Relaxed structures from a DFT study of interstitial In near the interface of amorphous Al2O3 on amorphous InGa3Zn2O8

They can include metastable forms and reference structures, such as a clean host or a free molecule. Learned potentials proposed many of the starting structures, and made any amorphous part.

A periodic cell (Al52Ga30In11O158Zn20, charge +2, net moment 1 μB), relaxed in r2SCAN:
271
Lattice="11 0 0 0 11 0 0 0 25.3497" pbc="T T T"
Ga 8.287 3.827 0.116
O 7.82 9.388 0.219
O 0.277 9.865 0.246
In 2.509 3.89 0.396
O 5.501 7.144 0.45
Zn 7.493 0.355 0.68
Zn 3.571 0.662 0.72
Ga 9.573 9.095 0.865
Ga 5.538 5.244 0.977
O 8.898 5.403 0.962
Ga 3.453 7.322 0.997
O 3.676 5.442 1.144
O 5.853 3.264 1.199
In 10.958 6.168 1.21
O 1.528 7.695 1.165
O 9.096 2.709 1.381
Zn 0.047 2.809 1.601
O 0.437 0.933 1.718
O 3.027 2.308 1.689
O 3.331 10.026 1.705
Zn 1.461 9.681 1.852
O 9.018 10.547 2.071
O 6.361 0.481 2.284
O 0.743 4.448 2.291
O 9.857 7.788 2.252
Zn 8.237 6.411 2.506
Ga 6.121 2.237 2.671
O 6.018 5.583 2.817
O 3.979 7.751 2.804
Zn 8.991 3.629 2.991
O 7.257 7.985 2.98
Ga 10.335 0.345 3.094
Ga 3.888 9.801 3.427
In 7.349 9.992 3.398
Ga 2.896 2.026 3.474
Ga 5.659 7.351 3.538
O 0.432 9.822 3.574
O 0.928 6.73 3.834
O 4.706 2.659 3.901
O 7.436 2.741 3.885
O 9.052 5.27 3.898
Ga 10.692 8.076 3.885
Zn 4.755 4.708 3.956
Ga 1.197 4.827 4.036
O 2.997 0.337 4.118
O 10.069 1.874 4.149
Zn 2.756 7.127 4.318
O 5.489 9.527 4.31
O 1.748 2.923 4.565
O 3.038 5.215 4.606
O 8.717 10.72 4.83
Ga 8.357 1.562 5.05
O 3.018 8.879 5.058
Zn 1.681 10.349 5.091
O 5.3 7.098 5.378
Ga 5.473 2.543 5.623
In 8.065 4.719 5.581
O 10.058 8.074 5.58
O 6.01 4.338 5.739
O 6.652 1.163 5.843
Zn 10.875 2.765 5.784
O 0.429 4.697 5.769
Ga 4.687 8.797 5.986
O 8.847 2.839 6.381
In 2.43 3.925 6.449
Zn 10.696 6.371 6.496
In 9.232 9.662 6.614
O 0.687 10.358 6.695
O 4.082 2.516 6.799
Zn 5.066 5.76 6.8
O 4.635 10.49 6.885
O 8.861 5.931 7.019
O 7.181 9.287 7.177
Ga 6.397 10.968 7.231
O 1.104 2.453 7.394
O 1.24 7.139 7.435
O 3.49 5.136 7.66
Zn 1.65 0.616 7.842
O 4.36 8.128 7.825
Ga 0.943 8.854 7.791
O 8.952 0.325 7.957
In 8.274 2.328 8.439
Zn 2.889 6.768 8.434
O 6.277 1.392 8.534
Ga 4.516 2.112 8.526
O 10.202 8.982 8.544
Zn 7.931 5.638 8.563
O 5.973 6.024 8.583
Ga 3.979 9.911 8.566
In 6.374 8.136 8.788
O 3.333 0.784 8.963
O 2.181 9.551 8.959
O 9.9 3.441 9.1
Ga 0.528 2.682 9.184
O 0.418 0.803 9.595
O 7.415 4.039 9.64
O 5.568 9.903 9.616
Ga 9.829 10.777 9.568
O 4.511 3.296 9.947
O 8.072 7.258 9.86
Ga 5.683 4.761 9.995
Ga 9.845 7.854 10.033
O 1.591 3.816 10.124
Zn 6.501 0.501 10.369
O 8.468 0.974 10.427
O 10.735 6.308 10.446
O 2.992 6.847 10.363
Zn 2.244 10.85 10.513
In 9.443 4.637 10.737
O 9.928 9.437 11.006
Ga 2.997 3.042 11.085
In 1.606 5.69 11.4
O 5.484 5.822 11.496
O 2.352 1.425 11.642
Ga 4.264 7.381 11.592
Zn 7.357 6.864 11.742
O 3.248 9.568 11.665
O 5.499 1.066 11.905
Ga 9.189 1.618 11.983
O 10.216 3.158 12.027
O 5.788 8.36 12.062
O 3.04 4.356 12.319
O 8.264 5.219 12.277
Zn 4.934 10.253 12.33
O 10.382 0.454 12.743
Ga 9.936 9.236 12.899
Ga 1.15 1.09 12.974
O 8.338 8.138 12.96
O 3.274 7.251 13.134
O 0.555 8.172 13.139
Zn 4.631 4.835 13.205
O 0.434 5.396 13.195
Ga 2.311 8.973 13.162
O 8.03 1.674 13.418
Ga 6.166 1.851 13.416
O 6.212 3.694 13.488
Al 10.837 3.805 13.623
Ga 6.725 8.539 13.745
Al 7.85 4.38 13.75
O 1.658 10.614 13.837
O 6.192 10.275 13.963
O 0.94 2.518 14.054
Al 0.563 6.783 14.289
O 9.35 3.782 14.605
O 9.621 9.819 14.615
In 9.374 0.836 14.884
O 7.446 5.681 14.863
O 3.231 9.093 14.875
O 4.264 5.64 15.033
O 5.405 1.53 15.129
Al 3.682 7.39 15.057
O 5.792 7.643 15.132
O 1.991 6.609 15.282
O 10.25 7.074 15.406
O 3.088 3.372 15.583
Al 2.114 10.3 15.566
Al 6.129 10.964 15.579
Al 5.865 5.78 15.755
Al 1.426 2.481 15.858
Al 2.418 4.986 15.868
Al 8.663 6.456 15.926
O 0.667 4.203 15.974
Al 9.998 8.804 16.016
O 7.784 0.226 16.124
O 2.277 0.955 16.075
Al 4.615 2.761 16.214
O 8.291 8.193 16.238
O 0.641 9.484 16.221
O 10.591 1.841 16.251
Al 9.863 3.546 16.462
O 5.789 4.101 16.543
O 5.543 9.727 16.658
Al 6.618 8.261 16.791
O 8.11 2.707 17.014
O 8.926 5.058 16.982
O 3.967 7.562 17.091
O 6.709 6.402 17.232
Al 7.322 4.205 17.43
O 2.806 10.102 17.44
O 2.578 5.187 17.629
Al 7.894 1.095 17.658
O 4.319 1.888 17.704
Al 4.237 9.201 17.704
O 1.574 2.528 17.849
Al 2.665 1.005 17.936
Al 1.099 9.493 17.944
O 10.326 3.435 18.294
Al 2.858 6.796 18.252
O 10.245 8.998 18.296
Al 1.182 4.261 18.378
O 1.469 7.851 18.421
O 6.48 0.491 18.483
O 9.376 0.723 18.523
Al 10.923 1.735 18.455
O 6.859 8.509 18.545
O 0.927 0.159 18.587
O 0.129 5.678 18.617
Al 9.483 4.969 19.015
Al 7.262 6.798 18.965
O 7.536 4.607 19.127
O 8.99 6.764 19.133
Al 10.753 7.346 19.069
Al 5.095 1.413 19.278
O 4.61 9.316 19.432
Al 9.498 10.201 19.42
Al 6.384 9.897 19.649
O 3.371 0.778 19.681
O 3.567 6.673 19.869
O 1.906 4.21 20.099
O 6.051 6.302 20.135
O 0.466 1.858 20.236
O 5.972 2.742 20.189
O 8.028 10.16 20.313
Al 1.006 0.144 20.482
Al 6.205 4.535 20.513
O 2.034 9.669 20.533
O 5.625 0.291 20.729
O 9.837 4.654 20.735
O 0.15 7.396 20.791
Al 3.755 10.277 20.771
O 10.483 10.291 20.832
Al 2.98 5.385 20.893
Al 4.994 7.51 20.93
Al 1.331 2.961 21.23
O 6.297 8.73 21.291
O 4.422 4.478 21.416
Al 6.627 1.621 21.51
Al 1.707 8.123 21.529
Al 0.113 5.734 21.631
O 3.635 8.434 21.81
O 8.28 2.295 21.898
Al 7.676 9.595 21.947
O 7.21 4.793 22.03
O 1.902 6.268 21.973
Al 8.863 4.105 22.102
O 2.708 2.374 22.234
O 1.039 0.377 22.294
O 0.562 3.991 22.401
Al 4.175 3.238 22.633
Al 10.665 10.158 22.622
O 3.909 10.9 22.563
O 7.169 0.126 22.844
O 5.139 6.687 22.785
O 9.14 9.013 22.757
O 5.623 2.252 22.866
O 9.846 5.9 22.898
O 0.867 8.81 23.043
Al 2.496 0.792 23.073
Al 6.56 5.807 23.329
Al 4.237 8.076 23.431
Al 8.611 1.53 23.484
Al 5.426 10.942 23.521
Al 9.299 7.408 23.551
O 9.313 3.51 23.84
O 10.001 0.48 23.909
O 7.577 7.138 23.945
Al 0.061 3.953 24.047
O 5.492 9.214 24.032
O 4.08 3.461 24.388
O 2.958 7.991 24.604
O 2.154 0.506 24.733
O 6.58 4.626 24.713
O 7.513 1.973 24.834
Al 5.711 2.602 24.78
Al 1.119 8.36 24.769
O 5.192 0.855 25.018
O 0.622 2.575 25.017
O 0.939 5.148 24.986
O 10.314 7.68 24.979
Al 6.629 8.243 24.999
Al 0.44 0.719 25.209

A periodic cell (Al52Ga30In11O158Zn20, charge +1), relaxed in r2SCAN:
271
Lattice="11 0 0 0 11 0 0 0 25.3497" pbc="T T T"
Ga 8.384 3.925 0.255
O 7.9 9.413 0.254
O 0.332 9.955 0.318
In 2.547 3.922 0.451
Zn 7.595 0.366 0.706
Zn 3.683 0.68 0.701
O 5.619 7.208 0.725
Ga 9.626 9.13 0.94
Ga 5.566 5.25 0.974
Ga 3.482 7.362 1.008
O 5.85 3.22 1.229
O 3.711 5.486 1.188
O 8.994 5.478 1.166
O 1.558 7.76 1.223
In 0.026 6.223 1.263
O 8.998 2.836 1.643
O 3.059 2.305 1.669
Zn 10.929 2.908 1.72
O 3.347 10.107 1.731
O 0.426 1.039 1.809
Zn 1.497 9.722 1.923
O 9.021 10.593 2.141
O 6.278 0.35 2.156
O 0.835 4.48 2.313
O 9.884 7.818 2.321
Ga 6.041 2.087 2.619
O 6.035 5.506 2.808
Zn 8.337 6.411 2.767
O 3.969 7.828 2.792
O 7.28 7.997 3.089
Ga 10.329 0.398 3.163
Zn 8.663 3.674 3.297
Ga 5.652 7.275 3.341
Ga 2.827 1.997 3.431
In 7.303 10.012 3.423
Ga 3.897 9.854 3.453
O 0.404 9.842 3.6
O 4.651 2.522 3.86
Zn 4.777 4.553 3.872
O 0.97 6.718 3.855
Ga 10.742 8.081 3.936
O 7.277 2.418 3.955
O 2.903 0.339 4.124
Ga 1.288 4.815 4.065
O 10.006 1.837 4.308
O 8.713 5.239 4.316
Zn 2.812 7.136 4.302
O 5.458 9.779 4.413
O 1.765 2.939 4.552
O 3.125 5.209 4.673
O 8.626 10.661 4.927
O 2.985 8.902 5.034
Zn 1.646 10.341 5.11
Ga 8.306 1.499 5.221
O 5.206 7.205 5.165
Ga 5.469 2.419 5.561
O 5.879 4.226 5.603
O 10.023 7.957 5.582
Zn 10.676 2.916 5.839
O 0.514 4.681 5.795
Ga 4.658 8.831 5.968
O 6.657 1.157 6.172
In 7.773 4.991 6.196
Zn 4.764 5.82 6.365
O 8.74 2.864 6.501
In 2.431 3.814 6.489
Zn 10.722 6.296 6.552
In 9.036 9.478 6.618
O 4.018 2.371 6.726
O 0.584 10.273 6.655
O 4.52 10.416 7.01
O 7.009 9.086 7.181
O 0.929 2.433 7.399
O 1.343 6.997 7.408
Ga 6.307 10.771 7.385
O 9.157 5.756 7.481
O 6.274 5.932 7.62
Zn 1.508 0.581 7.674
O 3.624 5.019 7.716
O 4.188 7.993 7.749
Ga 0.866 8.701 7.675
O 8.727 0.172 8.015
O 10.094 8.729 8.294
Ga 4.381 1.84 8.44
In 7.951 2.169 8.419
Zn 2.86 6.646 8.643
O 6.059 1.096 8.721
Ga 3.819 9.713 8.658
In 6.116 7.738 8.755
O 3.064 0.673 8.881
Ga 5.37 4.745 8.89
O 1.998 9.398 8.91
Ga 0.316 2.684 9.149
O 7.055 3.923 9.1
Zn 8.707 5.072 9.213
O 9.596 3.178 9.475
O 0.149 0.818 9.633
O 4.419 3.215 9.659
Ga 9.473 7.723 9.666
O 5.422 9.604 9.661
Ga 9.492 10.882 9.702
O 1.54 3.879 9.82
O 4.793 6.219 9.891
O 7.757 7.122 9.874
O 10.127 6.149 10.29
Zn 1.775 10.971 10.292
Zn 6.236 0.174 10.549
O 8.155 0.944 10.528
O 2.205 6.802 10.665
O 9.695 9.321 10.742
Ga 2.995 3.239 10.811
In 0.735 5.309 11.236
O 2.843 9.789 11.317
O 2.31 1.674 11.533
In 9.111 2.619 11.539
Zn 7.598 6.182 11.643
Ga 4.189 6.337 11.641
Ga 2.091 8.259 11.846
O 5.152 1.002 11.953
O 3.38 4.601 12.028
O 10.961 3.471 12.111
O 8.171 4.417 12.134
O 5.865 6.844 12.317
Zn 3.534 0.149 12.474
Ga 9.709 8.772 12.485
O 10.167 1.035 12.714
Ga 0.961 1.483 12.843
O 8.307 7.644 12.829
O 0.491 8.21 12.867
O 3.367 7.474 12.958
Ga 5.914 1.919 13.29
O 7.781 2.028 13.341
O 0.607 5.571 13.36
Ga 6.579 8.159 13.451
O 1.915 0.027 13.591
O 5.875 3.708 13.633
O 6.461 9.985 13.688
Al 7.763 4.003 13.802
Zn 3.985 4.183 13.77
Al 0.069 3.981 13.897
O 9.312 9.849 13.902
Ga 8.868 0.651 13.997
O 1.183 2.643 14.197
Al 0.641 7.048 14.263
O 9.459 3.743 14.65
O 7.442 5.518 14.731
Al 3.714 7.531 14.726
O 5.31 1.352 15.01
O 4.105 5.72 15.04
O 5.639 7.546 15.013
O 10.143 7.306 15.141
O 3.51 9.329 15.146
Al 2.236 10.576 15.233
Al 6.268 10.832 15.201
O 2.041 6.92 15.29
Al 9.373 8.922 15.403
O 3.253 3.487 15.533
Al 5.826 5.707 15.571
O 7.869 0.527 15.683
Al 8.656 6.414 15.691
O 0.807 4.357 15.895
Al 2.477 5.231 15.896
O 7.965 8.071 15.908
Al 1.595 2.592 15.955
O 2.508 1.057 16.153
Al 4.742 2.689 16.173
O 1.126 9.732 16.281
O 5.863 4.06 16.425
O 10.85 1.941 16.496
Al 9.883 3.583 16.502
O 5.778 9.812 16.491
In 10.387 10.862 16.579
Al 6.36 8.105 16.773
Al 4.133 9.403 16.818
O 9.035 5.19 16.893
O 8.183 2.875 17.049
O 6.685 6.287 17.157
O 4.359 7.723 17.208
Al 7.961 1.204 17.419
Al 7.357 4.431 17.392
O 2.744 5.381 17.632
O 4.481 2.018 17.744
O 1.803 2.756 17.901
O 3.163 10.3 17.858
Al 2.873 1.13 18.041
Al 1.473 9.636 18.089
O 6.615 0.584 18.314
O 10.411 3.598 18.318
Al 3.153 6.985 18.269
O 9.433 0.754 18.431
O 1.703 7.934 18.355
O 6.935 8.539 18.422
Al 0.125 1.982 18.5
Al 1.407 4.464 18.478
O 10.615 9.24 18.548
O 1.088 0.378 18.591
O 0.285 5.812 18.633
Al 7.408 6.875 18.938
Al 9.619 5.144 19.019
O 9.159 6.949 19.039
Al 10.961 7.507 19.042
O 7.657 4.86 19.1
Al 5.303 1.598 19.296
Al 6.513 10.074 19.392
Al 9.582 10.284 19.521
O 3.578 1.004 19.791
O 4.893 9.387 19.766
O 3.699 6.809 19.907
O 6.139 2.985 20.154
O 2.048 4.365 20.187
O 6.173 6.525 20.165
O 0.602 2.03 20.268
O 8.067 9.979 20.27
Al 1.069 0.298 20.545
O 2.124 9.807 20.523
Al 6.31 4.77 20.571
O 5.979 0.533 20.652
O 9.921 4.815 20.745
Al 3.846 10.454 20.736
O 0.314 7.531 20.781
Al 5.09 7.875 20.758
O 10.484 10.592 20.943
Al 3.117 5.569 20.977
Al 1.455 3.108 21.314
O 4.55 4.644 21.449
Al 6.753 1.898 21.511
Al 0.196 5.879 21.643
Al 1.827 8.224 21.607
O 6.361 8.628 21.798
O 3.683 8.381 21.915
O 8.421 2.413 22
O 1.961 6.344 22.047
Al 7.741 9.611 21.981
O 7.33 4.937 22.084
Al 9.013 4.285 22.203
O 1.195 0.496 22.322
O 2.833 2.531 22.312
O 4.068 0.001 22.5
O 0.551 4.056 22.452
Al 4.296 3.437 22.707
Al 10.761 10.285 22.699
O 9.247 9.109 22.787
O 7.283 0.153 22.92
O 5.783 2.505 22.875
O 9.915 6.065 22.871
Al 2.659 0.906 23.102
O 0.958 8.936 23.089
O 5.105 6.496 23.367
Al 8.607 1.453 23.507
Al 6.672 5.842 23.47
Al 4.325 8.024 23.51
Al 5.536 10.866 23.541
Al 9.355 7.522 23.609
O 10.1 0.561 23.948
O 9.371 3.77 23.985
Al 0.128 4.027 24.126
O 7.683 7.164 24.097
O 5.472 9.231 24.235
O 4.169 3.55 24.461
O 2.221 0.605 24.744
O 2.993 8.06 24.661
Al 5.814 2.652 24.794
O 6.717 4.636 24.842
Al 1.178 8.444 24.822
O 5.226 0.928 24.912
O 7.632 1.984 24.902
O 1.023 5.23 25.023
O 10.394 7.76 25.025
O 0.627 2.657 25.131
Al 6.673 8.251 25.111
Al 0.522 0.812 25.291

A periodic cell (Al52Ga30In11O158Zn20, charge +3), relaxed in r2SCAN:
271
Lattice="11 0 0 0 11 0 0 0 25.3497" pbc="T T T"
Ga 8.287 3.821 0.12
O 7.794 9.395 0.24
O 0.278 9.872 0.261
In 2.51 3.89 0.4
O 5.496 7.15 0.459
Zn 7.277 0.309 0.595
Zn 3.577 0.664 0.715
Ga 9.564 9.114 0.878
Ga 5.543 5.248 0.978
O 8.893 5.398 0.978
Ga 3.457 7.321 0.995
O 5.871 3.266 1.21
O 3.681 5.439 1.153
In 10.956 6.173 1.199
O 1.531 7.695 1.169
O 9.103 2.717 1.396
Zn 0.048 2.818 1.607
O 0.452 0.945 1.727
O 3.048 2.31 1.693
O 3.341 10.035 1.712
Zn 1.473 9.673 1.854
O 9.039 10.517 2.116
O 6.351 0.485 2.312
O 0.744 4.458 2.299
O 9.866 7.783 2.256
Zn 8.248 6.425 2.511
Ga 6.147 2.248 2.684
O 6.021 5.583 2.824
O 3.983 7.754 2.811
Zn 8.976 3.671 2.972
O 7.265 7.983 2.994
Ga 10.356 0.344 3.093
Ga 3.906 9.809 3.43
In 7.37 9.994 3.393
Ga 2.912 2.025 3.475
Ga 5.665 7.353 3.54
O 0.454 9.82 3.585
O 4.723 2.669 3.912
O 7.458 2.748 3.909
Zn 4.744 4.709 3.934
O 9.056 5.283 3.919
O 0.935 6.734 3.865
Ga 10.7 8.081 3.885
Ga 1.205 4.833 4.04
O 3.021 0.343 4.133
O 10.088 1.843 4.189
Zn 2.763 7.137 4.322
O 5.505 9.528 4.313
O 1.768 2.925 4.57
O 3.048 5.221 4.619
O 8.691 10.713 4.872
Ga 8.373 1.559 5.071
O 3.034 8.883 5.073
Zn 1.697 10.352 5.09
O 5.319 7.102 5.386
Ga 5.488 2.551 5.63
In 8.08 4.706 5.592
O 10.065 8.073 5.583
Zn 10.896 2.757 5.782
O 6.034 4.338 5.771
O 0.437 4.69 5.775
O 6.668 1.18 5.875
Ga 4.707 8.802 5.981
O 8.856 2.836 6.415
In 2.444 3.924 6.448
Zn 10.706 6.37 6.481
In 9.243 9.655 6.621
O 0.698 10.364 6.694
O 4.098 2.519 6.81
Zn 5.066 5.762 6.793
O 4.666 10.487 6.89
O 8.874 5.92 7.034
O 7.199 9.278 7.195
Ga 6.425 10.966 7.245
O 1.117 2.457 7.405
O 1.25 7.138 7.427
O 3.501 5.131 7.664
Zn 1.658 0.615 7.849
O 4.377 8.123 7.83
Ga 0.957 8.853 7.777
O 8.941 0.317 7.97
Zn 2.89 6.761 8.431
Ga 4.532 2.106 8.531
In 8.284 2.323 8.47
O 10.217 8.974 8.529
O 6.293 1.389 8.554
Zn 7.95 5.612 8.575
O 5.987 6.023 8.58
Ga 4 9.905 8.561
In 6.381 8.118 8.775
O 2.197 9.551 8.946
O 3.354 0.774 8.958
O 9.902 3.443 9.141
Ga 0.535 2.687 9.187
O 0.419 0.806 9.581
O 7.411 4.031 9.63
O 5.599 9.89 9.603
Ga 9.833 10.782 9.575
O 8.071 7.261 9.842
O 4.51 3.299 9.943
Ga 5.687 4.758 9.991
Ga 9.845 7.852 10.016
O 1.582 3.827 10.137
Zn 6.513 0.489 10.387
O 8.478 0.996 10.431
O 10.74 6.315 10.434
O 2.992 6.844 10.356
Zn 2.277 10.837 10.504
In 9.511 4.627 10.802
O 9.905 9.434 10.976
Ga 2.992 3.045 11.086
In 1.625 5.707 11.431
O 5.481 5.824 11.48
O 2.357 1.417 11.614
Ga 4.261 7.387 11.588
Zn 7.357 6.889 11.737
O 3.265 9.55 11.656
O 5.5 1.054 11.906
Ga 9.211 1.623 11.998
O 10.231 3.158 12.102
O 5.791 8.351 12.064
O 3.046 4.348 12.327
O 8.253 5.239 12.253
Zn 4.925 10.251 12.364
O 10.393 0.4 12.684
Ga 1.146 1.058 12.937
O 8.34 8.169 12.946
Ga 9.939 9.279 12.886
O 3.244 7.233 13.108
O 0.54 8.183 13.116
Zn 4.648 4.826 13.195
O 0.413 5.408 13.175
Ga 2.307 8.962 13.151
O 8.03 1.602 13.409
Ga 6.176 1.838 13.418
O 6.232 3.683 13.458
Al 7.851 4.398 13.734
Al 10.892 3.824 13.769
Ga 6.733 8.542 13.755
O 1.674 10.603 13.82
O 0.947 2.449 14.039
O 6.174 10.271 13.975
Al 0.543 6.799 14.275
O 9.304 3.751 14.606
O 9.623 9.831 14.617
O 7.439 5.697 14.843
In 9.353 0.834 14.903
O 3.237 9.083 14.858
O 4.262 5.638 15.009
O 5.397 1.535 15.125
Al 3.672 7.383 15.057
O 5.785 7.645 15.13
O 1.979 6.612 15.259
O 10.237 7.079 15.401
O 3.076 3.37 15.57
Al 2.119 10.289 15.556
Al 6.107 10.965 15.591
Al 5.859 5.788 15.743
Al 1.427 2.461 15.832
O 0.617 4.194 15.758
Al 2.391 4.98 15.827
Al 8.648 6.465 15.927
Al 9.994 8.809 16.017
O 7.762 0.228 16.134
O 2.281 0.943 16.071
Al 4.605 2.767 16.21
O 8.281 8.206 16.227
O 0.645 9.477 16.209
O 10.58 1.841 16.254
Al 9.815 3.532 16.455
O 5.78 4.109 16.529
O 5.526 9.721 16.665
Al 6.613 8.266 16.792
O 8.094 2.71 17.026
O 8.915 5.06 16.972
O 3.949 7.544 17.082
O 6.712 6.401 17.222
Al 7.305 4.216 17.429
O 2.804 10.092 17.437
O 2.515 5.177 17.591
Al 7.875 1.096 17.668
O 4.311 1.899 17.704
Al 4.225 9.181 17.71
O 1.562 2.548 17.81
Al 2.66 1.005 17.926
Al 1.095 9.495 17.936
Al 2.83 6.777 18.238
O 10.331 3.448 18.269
O 10.238 9.006 18.284
Al 10.914 1.736 18.428
Al 1.184 4.25 18.437
O 1.456 7.85 18.416
O 6.461 0.488 18.487
O 9.367 0.728 18.518
O 6.848 8.506 18.546
O 0.925 0.168 18.568
O 0.132 5.674 18.641
Al 9.477 4.974 19.013
Al 7.256 6.795 18.964
O 7.529 4.617 19.125
O 8.988 6.767 19.118
Al 10.747 7.351 19.069
Al 5.084 1.418 19.282
O 4.601 9.297 19.441
Al 9.49 10.205 19.414
O 3.364 0.776 19.674
Al 6.375 9.895 19.652
O 3.555 6.655 19.851
O 1.926 4.194 20.115
O 6.041 6.305 20.133
O 0.469 1.872 20.211
O 5.97 2.743 20.194
O 8.021 10.164 20.308
Al 0.998 0.154 20.469
Al 6.199 4.539 20.519
O 2.02 9.675 20.526
O 5.615 0.29 20.735
O 9.829 4.657 20.734
O 0.134 7.407 20.794
Al 3.741 10.275 20.768
O 10.475 10.302 20.825
Al 2.984 5.387 20.908
Al 4.982 7.525 20.907
Al 1.324 2.951 21.242
O 6.292 8.733 21.29
O 4.424 4.478 21.432
Al 6.631 1.62 21.509
Al 1.693 8.13 21.527
Al 0.102 5.742 21.63
O 3.622 8.434 21.799
O 8.278 2.3 21.905
Al 7.675 9.595 21.942
O 7.206 4.795 22.033
O 1.89 6.274 21.968
Al 8.861 4.11 22.107
O 2.704 2.375 22.242
O 1.028 0.398 22.28
O 0.553 3.991 22.4
Al 4.174 3.229 22.639
Al 10.659 10.17 22.617
O 3.893 10.896 22.563
O 7.173 0.126 22.843
O 5.131 6.694 22.787
O 9.137 9.019 22.757
O 5.609 2.22 22.872
O 9.839 5.904 22.901
O 0.864 8.826 23.045
Al 2.483 0.791 23.07
Al 6.551 5.814 23.327
Al 4.228 8.085 23.422
Al 8.62 1.538 23.493
Al 5.422 10.953 23.492
Al 9.294 7.415 23.553
O 9.316 3.513 23.848
O 10.008 0.485 23.912
O 7.573 7.141 23.949
Al 0.064 3.953 24.049
O 5.486 9.223 24.024
O 4.083 3.441 24.399
O 2.955 7.999 24.605
O 2.158 0.507 24.735
O 6.571 4.628 24.712
O 7.513 1.989 24.833
Al 5.721 2.615 24.782
Al 1.117 8.371 24.771
O 5.242 0.83 25.038
O 0.63 2.579 25.025
O 0.942 5.149 24.987
O 10.305 7.694 24.984
Al 6.617 8.244 24.992
Al 0.442 0.722 25.217
